Relaxed structures from a DFT study of a Ga vacancy near the interface of Al2SiO5 on GaN(0001)

They can include metastable forms and reference structures, such as a clean host or a free molecule. Learned potentials proposed many of the starting structures, and made any amorphous part.

A periodic cell (Al60Ga149H8N150O152Si30, charge +2, net moment 1 μB), relaxed in HSE06:
549
Lattice="11.037 11.47 0 -11.92 11.47 0 0.5053 -0.5656 23.5528" pbc="T T T"
N 2.626 3.934 0.046
Ga 3.561 7.48 0.016
N -4.265 8.589 0.044
N -8.366 12.38 0.02
N 0.414 1.639 0.053
N -3.45 5.541 0.093
N -1.223 7.831 0.059
N 7.159 8.536 0.15
N -10.52 10.121 0.051
N 0.972 10.124 0.051
N 9.329 10.834 0.098
N -2.119 10.864 0.08
N 3.112 12.381 0.06
N -0.006 13.13 0.076
N 2.212 15.435 0.107
N -1.681 19.297 0.098
N -3.962 17.049 0.211
Ga -3.488 12.192 0.494
Ga 7.987 12.177 0.508
Ga -6.565 12.943 0.49
Ga 4.909 12.96 0.513
Ga 3.165 19.002 0.532
Ga -0.836 2.988 0.617
Ga 1.359 5.253 0.571
Ga -1.646 5.983 0.593
Ga -4.821 6.819 0.629
Ga 0.549 8.324 0.634
Ga -5.654 9.824 0.553
Ga 5.805 9.823 0.569
Ga -8.689 10.542 0.586
Ga 2.787 10.54 0.589
Ga -4.403 15.185 0.559
Ga 7.088 15.192 0.557
Ga -7.479 15.916 0.635
Ga 4.027 15.986 0.592
Ga 0.932 16.772 0.64
Ga -2.119 17.467 0.649
Ga -2.575 9.077 0.712
Ga -0.36 11.377 0.72
Ga -9.72 13.636 0.676
Ga 1.766 13.665 0.697
Ga -1.276 14.473 0.652
Ga 0.111 19.79 0.669
Ga -0.813 22.826 0.718
Ga 6.517 6.797 0.783
Ga -3.03 20.518 0.752
N 1.406 5.265 2.534
N -5.641 9.856 2.522
N 5.863 9.909 2.546
N -8.742 10.599 2.549
N -3.455 12.145 2.479
N 8.026 12.156 2.49
N -6.525 12.855 2.462
N 4.934 12.914 2.497
N -4.348 15.19 2.529
N 7.134 15.202 2.523
N -7.461 15.814 2.507
N 3.151 19.023 2.533
N -0.813 2.961 2.57
N -1.665 6.029 2.559
N -4.775 6.8 2.585
N 0.577 8.324 2.576
N -2.543 9.096 2.629
N 2.757 10.582 2.569
N -0.346 11.362 2.639
N -9.677 13.622 2.598
N 1.826 13.657 2.622
N -1.255 14.443 2.6
N 4.039 15.967 2.562
N 0.942 16.764 2.593
N -2.187 17.508 2.611
N 0.088 19.788 2.602
N -0.816 22.824 2.635
N -3.006 20.55 2.666
N 6.47 6.812 2.876
Ga -6.134 14.675 3.124
Ga 0.506 1.676 3.239
Ga 2.774 3.959 3.151
Ga -0.385 4.72 3.199
Ga -3.458 5.519 3.18
Ga -1.262 7.808 3.225
Ga -4.344 8.582 3.203
Ga -7.413 9.332 3.17
Ga -10.489 10.103 3.236
Ga -2.14 10.894 3.225
Ga 9.342 10.89 3.241
Ga -5.214 11.631 3.162
Ga 6.291 11.716 3.192
Ga -8.288 12.383 3.168
Ga 3.181 12.431 3.213
Ga -3.033 13.923 3.179
Ga 8.453 13.939 3.176
Ga 5.367 14.713 3.173
Ga 2.277 15.476 3.201
Ga -0.821 16.235 3.223
Ga 4.481 17.759 3.175
Ga 1.424 18.529 3.239
Ga 1.567 6.926 3.332
Ga 7.154 8.648 3.283
Ga 4.186 9.605 3.312
Ga 0.991 10.116 3.259
Ga 0.061 13.17 3.256
Ga -3.949 16.938 3.259
Ga -1.666 19.271 3.258
N 5.19 6.845 3.517
N 5.111 6.443 4.883
N -2.553 2.473 5.129
N 2.756 4.007 5.119
N -0.323 4.766 5.14
N -3.427 5.526 5.135
N -6.534 6.292 5.133
N -7.405 9.35 5.135
N -5.195 11.645 5.125
N 6.282 11.668 5.145
N -8.284 12.404 5.134
N -2.991 13.924 5.135
N -6.061 14.693 5.097
N 5.388 14.706 5.128
N 0.543 1.706 5.185
N 1.903 7.062 5.162
N -1.192 7.825 5.164
N -4.316 8.59 5.154
N 7.192 8.643 5.207
N 4.088 9.388 5.174
N -10.488 10.125 5.183
N 0.994 10.12 5.191
N -2.11 10.883 5.167
N 9.375 10.907 5.18
N 3.188 12.403 5.162
N 0.096 13.161 5.199
N 2.299 15.458 5.157
N -0.772 16.224 5.166
N -3.843 16.983 5.189
N 1.428 18.533 5.184
N -1.646 19.302 5.198
Ga 4.547 4.511 5.63
Ga 3.689 7.585 5.744
Ga 0.111 -0.078 5.833
Ga 2.326 2.211 5.786
Ga -0.787 2.976 5.784
Ga -3.883 3.742 5.769
Ga 1.444 5.236 5.803
Ga -1.661 6.032 5.773
Ga -4.773 6.799 5.766
Ga 6.818 6.838 5.794
Ga -7.834 7.572 5.798
Ga 0.551 8.36 5.847
Ga -2.556 9.097 5.795
Ga 8.969 9.127 5.829
Ga -5.65 9.864 5.786
Ga 5.871 9.9 5.848
Ga -8.716 10.623 5.808
Ga -0.356 11.386 5.838
Ga -3.439 12.153 5.793
Ga 8.055 12.176 5.808
Ga -6.524 12.921 5.759
Ga 4.948 12.942 5.794
Ga 1.862 13.689 5.822
Ga -1.234 14.445 5.795
Ga -4.312 15.187 5.779
Ga 4.064 15.987 5.777
Ga 0.993 16.744 5.8
Ga -2.071 17.505 5.8
Ga 0.127 19.818 5.835
Ga 2.735 10.649 5.86
N 4.526 4.555 7.616
N -0.775 2.984 7.727
N -3.875 3.736 7.717
N 1.443 5.282 7.725
N -1.642 6.039 7.708
N -4.771 6.798 7.713
N 6.721 6.811 7.714
N -7.828 7.571 7.743
N 3.668 7.562 7.678
N -2.539 9.091 7.742
N -5.649 9.872 7.739
N -3.416 12.156 7.739
N 8.062 12.166 7.749
N -6.529 12.943 7.706
N 4.941 12.937 7.733
N -1.218 14.448 7.741
N -4.305 15.205 7.721
N 4.063 15.985 7.725
N 1 16.748 7.745
N -2.074 17.516 7.734
N 0.098 -0.083 7.793
N 2.319 2.219 7.753
N 0.58 8.357 7.775
N 8.946 9.105 7.77
N 5.835 9.881 7.77
N -8.722 10.625 7.772
N 2.752 10.617 7.799
N -0.347 11.373 7.795
N 1.867 13.674 7.785
N 0.136 19.837 7.784
Ga 2.781 4.016 8.348
Ga -3.426 5.537 8.305
Ga -5.2 11.671 8.335
Ga -6.094 14.736 8.321
Ga -3.85 17.001 8.311
Ga 0.539 1.71 8.383
Ga -2.535 2.485 8.377
Ga -0.323 4.762 8.352
Ga -6.532 6.286 8.4
Ga 4.962 6.287 8.38
Ga 1.907 7.059 8.371
Ga -1.202 7.82 8.361
Ga -4.322 8.581 8.355
Ga 7.173 8.594 8.381
Ga -7.408 9.336 8.429
Ga 4.078 9.327 8.427
Ga -2.127 10.866 8.424
Ga 9.363 10.883 8.437
Ga 6.283 11.688 8.363
Ga -8.268 12.402 8.389
Ga 3.204 12.402 8.427
Ga 0.084 13.169 8.399
Ga -2.976 13.94 8.379
Ga 5.382 14.728 8.369
Ga 2.316 15.48 8.398
Ga -0.757 16.229 8.367
Ga 1.455 18.533 8.391
Ga -1.628 19.301 8.379
Ga -10.475 10.149 8.47
Ga 0.99 10.142 8.485
N -3.4 5.548 10.226
N -3.836 17.022 10.23
N 0.518 1.702 10.345
N -2.52 2.498 10.331
N 2.754 4.014 10.32
N -0.306 4.756 10.292
N 4.949 6.265 10.329
N 1.908 7.055 10.297
N -1.162 7.808 10.29
N -4.33 8.569 10.291
N 7.148 8.574 10.309
N -5.199 11.7 10.258
N 6.275 11.706 10.274
N -2.964 13.963 10.335
N 5.377 14.74 10.311
N -6.101 14.752 10.273
N -0.744 16.226 10.311
N 1.461 18.53 10.32
N -1.599 19.29 10.31
N -6.536 6.262 10.356
N -7.41 9.312 10.388
N 4.076 9.291 10.372
N -2.16 10.856 10.399
N 9.315 10.865 10.408
N -8.266 12.401 10.353
N 3.203 12.385 10.388
N 0.067 13.164 10.358
N 2.305 15.478 10.361
N -10.487 10.186 10.478
N 0.982 10.168 10.484
Ga -1.644 6.036 10.847
Ga -4.316 15.268 10.845
Ga 2.304 2.213 10.865
Ga -3.875 3.796 10.854
Ga 1.435 5.298 10.937
Ga -4.756 6.779 10.884
Ga 6.729 6.778 10.883
Ga 0.588 8.317 10.936
Ga -5.627 9.887 10.886
Ga 5.849 9.892 10.902
Ga -6.501 12.95 10.909
Ga 4.968 12.944 10.949
Ga 1.849 13.68 10.89
Ga -2.077 17.514 10.854
Ga 0.157 19.807 10.944
Ga 0.019 -0.054 11.036
Ga -0.767 3.008 10.972
Ga 4.506 4.514 11.015
Ga -2.563 9.016 10.992
Ga 8.921 9.023 11.006
Ga -0.428 11.41 11.049
Ga -3.471 12.183 10.954
Ga 8.004 12.195 10.966
Ga -1.213 14.479 10.982
Ga 0.999 16.778 10.958
Ga -7.835 7.527 11.108
Ga 3.643 7.514 11.103
Ga -8.656 10.62 11.113
Ga 2.819 10.588 11.111
Ga 4.062 15.982 11.05
H -2.437 8.644 12.473
H -2.909 20.098 12.484
O -5.465 10.317 12.601
O 6.002 10.383 12.604
O 2.269 2.065 12.733
O -3.908 3.829 12.699
O -1.691 5.659 12.683
O -4.636 6.399 12.667
O 0.968 8.169 12.743
O 1.793 13.567 12.746
O -4.329 15.299 12.696
O -2.118 17.142 12.694
O -5.073 17.865 12.663
O 0.562 19.711 12.745
O 1.156 5.444 12.832
O -3.556 12.542 12.822
O 7.91 12.573 12.826
O -6.431 13.296 12.773
O 5.016 13.3 12.803
O -0.385 0.382 12.879
O -0.356 3.149 12.872
O 4.17 4.167 12.875
O 3.553 7.026 12.869
O 3.29 10.405 12.875
O -8.188 10.633 12.895
O -0.82 11.849 12.899
O -0.803 14.639 12.884
O 3.712 15.635 12.918
O 0.749 16.951 12.853
O 3.137 18.559 12.887
Al -4.776 13.729 13.404
Al 6.673 13.739 13.425
Al 0.635 1.767 13.5
Al -0.36 4.819 13.491
Al -3.286 5.424 13.497
Al 0.18 13.256 13.52
Al -0.766 16.316 13.483
Al -3.713 16.906 13.502
Al -8.018 13.718 13.556
Al 3.422 13.709 13.604
Al 2.132 6.625 13.761
Al 1.729 18.136 13.789
Al -2.402 11.643 13.878
Al 9.076 11.672 13.864
O -3.316 10.075 13.994
O 8.154 10.111 13.976
Si -5.002 10.057 14.08
Si 6.47 10.098 14.081
Si 0.563 8.798 14.176
Si 0.141 20.322 14.18
Al -5.125 7.028 14.272
Al 6.369 7.062 14.256
Si 4.287 4.78 14.406
Si 2.87 10.782 14.367
Si -8.596 10.87 14.418
O -1.403 20.39 14.439
O -0.972 8.838 14.476
O -10.103 10.219 14.487
O 1.339 10.178 14.451
Si 3.832 16.23 14.451
O -3.349 7.018 14.604
O -5.516 8.636 14.621
O 5.955 8.666 14.583
O 3.014 12.349 14.619
O -3.778 18.523 14.585
O -8.397 12.451 14.747
O 5.528 5.653 14.822
Al -2.636 8.611 14.838
Al 8.859 8.649 14.803
O 5.12 17.058 14.838
O -2.7 4.472 14.859
O -3.159 15.982 14.898
O 2.895 5.409 15.055
O 1.173 7.515 15.061
O -5.405 11.161 15.15
O -4.716 13.854 15.078
O 6.668 13.883 15.098
O -7.726 14.725 15.073
O 3.636 14.717 15.135
O 2.514 16.988 15.105
O 0.728 19.022 15.057
O 0.825 1.658 15.155
O 6.065 11.191 15.166
O 0.357 13.206 15.191
O -0.303 5.252 15.267
O -0.716 16.745 15.252
O 9.26 12.261 15.437
O -2.163 12.201 15.458
O -7.896 10.316 15.847
O 3.567 10.286 15.83
Si -1.737 4.774 16.044
Si -2.128 16.252 16.033
Al 0.104 6.749 16.406
O -2.849 9.204 16.413
O 8.598 9.23 16.375
Al -0.334 18.266 16.412
Al -6.246 11.024 16.646
Al 5.166 11.095 16.626
Al 0.644 12.317 16.577
Al -8.065 13.703 16.562
Si -5.152 13.902 16.57
Si 6.238 13.904 16.592
Al 1.146 1.035 16.671
Al 2.59 4.818 16.85
O -6.471 12.92 16.823
O 4.867 12.992 16.838
Al 3.197 13.888 16.755
O 0.781 10.599 16.886
O -1.786 14.874 16.866
O -1.471 3.44 16.957
O 1.494 3.438 17.018
O -1.804 6.14 16.956
O -10.671 10.737 16.952
Al 9.007 12.71 17.02
Al -2.378 12.799 17.007
O 1.327 14.999 16.997
Al 2.328 16.536 16.975
O -2.191 17.608 16.964
O -5.373 15.342 17.2
O -9.123 12.516 17.333
O 2.268 12.462 17.299
O 6.181 15.343 17.264
O -0.735 19.718 17.294
O 1.486 6.13 17.36
O -0.268 8.14 17.394
Al 2.67 10.646 17.376
Al -8.799 10.685 17.401
O 1.006 17.68 17.418
O 3.918 3.797 17.61
O 7.319 13.05 17.557
O -4.06 13.12 17.551
O 3.965 6.733 17.653
O -4.8 6.793 17.738
Al -0.205 14.732 17.731
O 3.571 15.374 17.739
O 3.426 18.09 17.717
O 6.739 6.788 17.819
Si -3.313 9.687 17.823
Si 8.148 9.665 17.801
O -4.925 10.115 17.759
O 6.537 10.092 17.758
O -0.242 1.411 17.94
Al 0.044 3.259 17.865
O -0.611 12.864 17.887
Si -0.034 20.963 17.935
Si 0.425 9.424 17.963
Al -3.078 6.749 18.207
O -9.452 9.085 18.17
O 2.055 9.052 18.159
O -7.234 10.793 18.207
O 4.23 10.8 18.202
O -2.525 11.166 18.216
O 8.924 11.161 18.198
Al -3.451 18.205 18.243
Al 2.44 7.3 18.338
Si -6.181 6.897 18.539
Si 5.322 6.912 18.536
Al -6.469 15.507 18.54
Al 1.946 18.821 18.455
Al 5.108 15.547 18.609
O -3.03 8.441 18.822
O 8.502 8.444 18.801
Al -6.022 10.054 19.222
Al 5.472 10.096 19.213
O -0.204 10.187 19.206
O -0.6 15.55 19.214
O -0.697 21.646 19.208
O -2.721 5.345 19.289
O -6.521 8.302 19.298
Al -1.157 11.601 19.256
Al 10.284 11.59 19.26
O -3.066 16.789 19.282
O -0.24 4.114 19.36
O 4.999 8.308 19.387
Al -4.398 13.206 19.401
Al 7.042 13.177 19.405
O -2.403 2.571 19.535
O 5.292 5.552 19.534
O -2.77 14.022 19.516
O -5.762 14.282 19.612
O 4.925 17.05 19.56
O 5.695 14.254 19.661
Si -2.159 15.562 19.696
Si -1.849 4.122 19.755
O 2.094 6.953 19.956
O -4.815 11.531 19.962
O 6.686 11.495 19.969
O 1.593 18.438 20.056
O -0.863 0.884 20.906
O -1.252 12.356 20.906
O -6.139 10.017 21.082
O 5.297 10.061 21.096
O 2.262 4.687 21.237
O 1.353 2.531 21.282
O -2.099 7.276 21.307
Al 4.585 8.424 21.326
O -10.23 11.074 21.31
O 1.293 11.102 21.333
O -4.301 13.428 21.338
O 0.939 14.04 21.344
O -1.826 15.299 21.33
O 1.848 16.196 21.326
O -1.496 3.847 21.377
Al 5.63 5.808 21.435
O 0.332 6.058 21.444
Si 2.245 6.313 21.407
O 6.292 7.441 21.389
O -5.146 7.472 21.357
O -8.587 9.034 21.381
O 2.897 9.016 21.364
O -3.453 9.825 21.352
O 7.962 9.771 21.418
O 7.135 13.378 21.377
O -7.351 14.114 21.39
O 4.114 14.051 21.448
O -2.587 18.74 21.37
Al -2.122 2.128 21.542
Al 0.385 4.189 21.47
Al -5.844 5.859 21.511
O 3.969 6.649 21.547
Al -6.898 8.43 21.521
O 0.219 8.648 21.462
Si -4.73 10.785 21.477
Si 6.723 10.779 21.508
Al -2.518 13.617 21.521
Si -5.716 14.389 21.517
Si 5.738 14.375 21.534
O -5.23 15.928 21.496
O 6.204 15.914 21.511
O -0.18 17.5 21.494
Si 1.939 17.827 21.5
O 3.577 18.142 21.508
O -0.262 20.105 21.486
Al -0.015 15.705 21.595
Al -3.571 8.111 21.696
Al 0.771 0.962 21.756
Al 2.99 3.177 21.761
Al 7.865 8.064 21.79
Si -10 9.572 21.829
Si 1.503 9.593 21.822
Al 0.359 12.46 21.772
Al 2.566 14.678 21.814
Si -0.621 7.324 21.861
Si -1.088 18.771 21.894
H -2.986 4.976 22.628
H -1.613 10.227 22.615
H 9.841 10.182 22.635
H -7.91 11.809 22.555
H 3.571 11.826 22.594
H -3.56 16.555 22.749
N -4.756 11.112 23.249
N 2.209 6.487 23.321
N 6.695 11.103 23.286
N -2.066 1.91 23.437
N -2.492 13.404 23.428
N -5.647 14.139 23.398
N 5.828 14.151 23.442
N 1.841 17.99 23.379
N 0.157 4.155 23.465
N 5.409 5.647 23.547
N -6.873 8.731 23.493
N 4.585 8.717 23.53
N -0.284 15.649 23.546
N 5 17.177 23.537
